Computed values

Calculations on BiCuOS in P4/nmm with HSE06 with spin–orbit coupling yield a S (undoped, τ ∝ 1/DOS, 600 K) of -775 uV/K and a S (undoped, τ ∝ 1/DOS, 900 K) of -510 uV/K.

With r²SCAN+rVV10, we obtain for triclinic C2H3KN8O2 in P-1 an average vibrational frequency of the potassium atoms of 128 1/cm, an average vibrational frequency of the carbon atoms of 979 1/cm, an average vibrational frequency of the oxygen atoms of 468 1/cm, an average vibrational frequency of the nitrogen atoms of 740 1/cm and an average vibrational frequency of the hydrogen atoms of 1702 1/cm.

With DFT-r2SCAN, we obtain for tetragonal zinc beryllium selenide ZnBeSe2 in I-42d (remark: signs depend on the cell's orientation) a second-order non-linear optical coefficient d14 of 11.0 pm/V.

With HSE06 with spin–orbit coupling, we obtain for electrons in Ag2HgI4 in I-4 a peak thermoelectric power factor per relaxation time at 300 K for a thermopower magnitude of 100 μV/K or more of 2.0 ×10¹⁰ W/(m K² s), a peak thermoelectric power factor per relaxation time at 600 K for a thermopower magnitude of 100 μV/K or more of 5.5 ×10¹⁰ W/(m K² s) and a peak thermoelectric power factor per relaxation time at 900 K for a thermopower magnitude of 100 μV/K or more of 14 ×10¹⁰ W/(m K² s).

With DFT-r2SCAN, we obtain for hexagonal rubidium lithium chromium oxide RbLiCrO4 in P6_3 a Fröhlich coupling constant α for electrons of 11.6 and an average longitudinal optical (LO) phonon energy of 40 meV.

Calculations on BaSrZnS3 in Pnma with r²SCAN+rVV10 yield a per-axis rms displacement of Ba atoms from equilibrium at 298 K of 0.097 Å, a per-axis rms displacement of Sr atoms from equilibrium at 298 K of 0.096 Å, a per-axis rms displacement of Zn atoms from equilibrium at 298 K of 0.098 Å and a per-axis rms displacement of S atoms from equilibrium at 298 K of 0.095 Å.

Calculations on hole carriers in tetragonal AsBaFZn in P4/nmm with r²SCAN with spin–orbit coupling (remark: The undoped crystal's own electrons and holes change the coefficient by 10 μV/K or more up to 10¹⁸ per cm³ at 600 K and up to 10¹⁹ at 900 K, and the second set's often at heavier doping and lower temperature too. Those values, of which some even have their sign reversed, hang on the gap, and on giving electrons and holes the same relaxation time. r2SCAN usually makes a gap too narrow. HSE06 gives these bands a gap of 0.91 eV) yield a (PF/τ)_max (300 K) of 9.3 ×10¹⁰ W/(m K² s), a (PF/τ)_max (600 K) of 27 ×10¹⁰ W/(m K² s) and a (PF/τ)_max (900 K) of 44 ×10¹⁰ W/(m K² s).

With r²SCAN+rVV10, we obtain for triclinic Ga2MgSe2Te2 in P1 (evaluated at temperature T = 300 K) a lattice thermal conductivity along the a axis within a single 100 nm grain of 2.3 W/m-K, a phonon thermal conductivity in the b direction inside one 100 nm grain of 2.5 W/m-K and an intragrain lattice thermal conductivity along c for a grain size of 100 nm of 3.4 W/m-K.

With r²SCAN+rVV10, we obtain for rhombohedral rubidium scandium chloride Rb3Sc2Cl9 in R-3c (evaluated at temperature T = 300 K) an upper cut-off frequency enclosing 50% of the integrated spectral thermal conductivity κ(ω) for 100 nm grains of 35 1/cm and an upper cut-off frequency enclosing 90% of the integrated spectral thermal conductivity κ(ω) for 100 nm grains of 317 1/cm.

Calculations on orthorhombic holmium aluminate with DFT-r2SCAN yield an average longitudinal optical (LO) phonon energy of 78 meV.

With DFT-HSE06, we obtain for Sr2Ca3P4 in P21/c an ε_inf of 7.41, a refractive index (RI) of 2.72, a double refraction of 0.052, a reflectivity below the band gap of 0.214 and an electronic dipole polarizability of 36.5 Å³ per formula unit.

Calculations on monoclinic antimony(III) selenide in C2/m with r²SCAN+rVV10 yield a F_vib(50 K) of 19 meV/atom, a F_vib(100 K) of 12 meV/atom, a F_vib(200 K) of -16 meV/atom, a F_vib(298 K) of -56 meV/atom, a F_vib(600 K) of -223 meV/atom and a F_vib(1000 K) of -505 meV/atom.

Calculations on hole carriers in hexagonal lithium phosphide with HSE06 with spin–orbit coupling yield a Seebeck coefficient α for a doping density of 1e+18/cm³ at 900 K of 700 uV/K, a Seebeck coefficient α for a doping density of 1e+19/cm³ at 900 K of 506 uV/K, a Seebeck coefficient α for a doping density of 1e+20/cm³ at 900 K of 309 uV/K and a Seebeck coefficient α for a doping density of 1e+21/cm³ at 900 K of 130 uV/K.

With DFT-r2SCAN, we obtain for monoclinic K4Mo2O6S2·3H2O in C2/c a S a-axis RMS displacement at 298 K of 0.167 Å, a u_rms(S) along b at 298 K of 0.146 Å and an rms displacement of S along c at 298 K of 0.188 Å.

With HSE06 with spin–orbit coupling, we obtain for hole carriers in orthorhombic cadmium selenate in Pmn2_1 a Seebeck coefficient α for a doping density of 1e+18/cm³ at 600 K of 868 uV/K, a Seebeck coefficient α for a doping density of 1e+19/cm³ at 600 K of 669 uV/K, a Seebeck coefficient α for a doping density of 1e+20/cm³ at 600 K of 471 uV/K and a Seebeck coefficient α for a doping density of 1e+21/cm³ at 600 K of 274 uV/K.

With DFT-r2SCAN, we obtain for LaScMoO6 in P312 a Kurtz–Perry effective second-harmonic generation coefficient d_KP of 1.93 pm/V, a largest nonlinear optical coefficient d with fundamental and second harmonic polarised in the same direction of 2.79 pm/V and a nonlinear optical Miller delta δ_M of 0.036 pm/V.

With DFT-r2SCAN, we obtain for laffittite (AgAsHgS3) (evaluated at temperature T = 300 K) a κ_L along a of 0.39 W/m-K, a κ_lat (b axis) of 0.37 W/m-K and a c-axis phonon thermal conductivity k_ph of 0.34 W/m-K.

Calculations on hole carriers in orthorhombic lithium palladium oxide Li2PdO2 in Immm with HSE06 with spin–orbit coupling yield a (PF/τ)_max (300 K) of 31 ×10¹⁰ W/(m K² s), a (PF/τ)_max (600 K) of 57 ×10¹⁰ W/(m K² s) and a (PF/τ)_max (900 K) of 73 ×10¹⁰ W/(m K² s).

Calculations on tetragonal Bi2BrErO4 in P4/mmm (evaluated at temperature T = 600 K) with DFT-r2SCAN yield a 50% thermal conductivity accumulation frequency of 58 1/cm and a 90% thermal conductivity accumulation frequency of 317 1/cm.

Calculations on orthorhombic barium bismuth oxide BaBi2O5 in Cmcm with DFT-r2SCAN yield a density of states at the Fermi level with spin-orbit coupling of 0.05 per eV per atom.

With DFT-r2SCAN, we obtain for monoclinic As3O9Sc in Cc (evaluated at temperature T = 600 K) a Λ_median of heat-carrying phonons of 15 nm, a median heat-carrier speed of 2.3 km/s and a median lifetime of the phonons responsible for heat conduction of 5.3 ps.

Calculations on rhombohedral lead tantalum oxide PbTa4O11 in R32 (evaluated at temperature T = 300 K) with DFT-r2SCAN yield a lattice thermal conductivity along the a axis within a single 100 nm grain of 1.4 W/m-K, a phonon thermal conductivity in the b direction inside one 100 nm grain of 1.4 W/m-K and an intragrain lattice thermal conductivity along c for a grain size of 100 nm of 2.1 W/m-K.

With r²SCAN+rVV10, we obtain for β-hafnium nitride bromide (evaluated at temperature T = 600 K) a 50% thermal conductivity accumulation frequency of 77 1/cm and a 90% thermal conductivity accumulation frequency of 162 1/cm.

With DFT-HSE06, we obtain for monoclinic CaGe2O5 an ε_inf of 3.39, a refractive index (RI) of 1.84, a double refraction of 0.053, a reflectivity below the band gap of 0.088 and an electronic dipole polarizability of 9.64 Å³ per formula unit.